First-principles data

a-InGaZnO₄ at a low density of 5.53 g/cm³, O atom (bonded to 1 Ga and 2 Zn; 2.97 Å from the defect) at an O vacancy holding two H (charge 0; as two H on metals; the missing O was bonded to 2 In and 2 Zn; nearest metals In at 2.0 Å, Zn at 2.2 Å, In at 2.3 Å, Zn at 2.5 Å and Zn at 3.5 Å) by LAK on r2SCAN geometries (remark: such values missed their lab check; a learned potential made the glass) → ¹⁷O C_Q 3.39 MHz